Calculated properties

- Be-doped, O-deficient tetragonal HfO2 (P42/nmc) with Be on 6.25% of cation sites and compensating vacancies on 3.12% of O sites, σ = 0, single SQS configuration, Hf30Be2O62: DFT-PBEsol (remark: not checked against measurements; the tetragonal cell is distorted, and is tetragonal only on average) mean optical permittivity 4.98
- clean (0001) facet of Ru, tricarbonyl(2,3-dimethylbutadiene)ruthenium adsorbed on a full inhibitor layer of pyridine (bound by pyridine → pyridine*; 2.5 per nm²), 1.57 nm² periodic slab model: optB88-vdW//r2SCAN+rVV10 (remark: not checked against measurements; it binds more strongly between the inhibitors) molecular adsorption energy (negative if bound) -0.83 eV
- bare hexagonal La2O3(0001), reaction La(hfac)* + Hhfac(g) → La(hfac)2* + H* (on O) at a top La atom (originally bonded to 6 O), 1.20 nm² cell: RPBE//r2SCAN+rVV10 (remark: not checked against measurements) reaction energy of the ligand's uptake -0.91 eV
- Ga2O3 in the amorphous state, Ga atom (bonded to 5 O; 3.94 Å from the defect) at an O vacancy holding two H (charge +2; as one H on metal and a hydroxyl; the missing O was bonded to 3 Ga; nearest metals Ga at 1.8 Å, Ga at 1.9 Å, Ga at 2.4 Å, Ga at 3.1 Å and Ga at 3.5 Å): DFT-r2SCAN (remark: not checked against measurements; a learned potential made the glass; without the cell's charged background, about 0.2 eV higher per unit of positive charge; with the core hole its sign may differ) initial-state Ga 1s binding-energy shift (relative to its element's mean in the defect-free film) 0.85 eV, initial-state Ga 1s binding-energy shift (relative to the same atom without the defect) -0.07 eV
- an O vacancy with added 2 H near the interface of amorphous Al2O3 on amorphous InGaZnO4, 6.6 Å into the amorphous InGaZnO4 from interface 2: DFT-HSE06 (remark: one site in one model; shallow levels aren't counted; the passivant doesn't stay bonded at the defect; a nearby site is lower; a lower state of another sort isn't counted; includes a wider rearrangement of the stack) stable charge with the Fermi level at the VBM of amorphous InGaZnO4 4 e, stable charge with the Fermi level at the CBM of amorphous InGaZnO4 2 e
- α-cristobalite SiO2(101) slab terminated by 4.9 single Si–OH groups per nm² of surface, etch step (*O)3Si(NH2) + HCl(g) → (*O)3SiCl + NH3(g) (HCl replacing NH2), lateral cell size: 1.63 nm²: rev-vdW-DF2//r2SCAN+rVV10 (remark: not checked against measurements; a lower adsorbed state, with the proton already passed, may exist) adsorption energy before reaction (negative if bound) -0.47 eV
- the gas-phase dissociation AuMe(PMe3) → Au(PMe3) + CH3: B2GP-PLYP-D3(BJ)//ωB97X-D3(BJ) (remark: not checked against measurements) bond dissociation energy at 0 K 3.25 eV
- reaction Ti(cyclo[CCHCHCHCHCH])* → Ti* + cyclo[CCHCHCHCHCH]* on Si-terminated C49-TiSi2(021) (axes a < c < b): optB88-vdW//rev-vdW-DF2 (remark: this method puts whole depositions too far uphill) reaction energy (each species adsorbed separately) 0.86 eV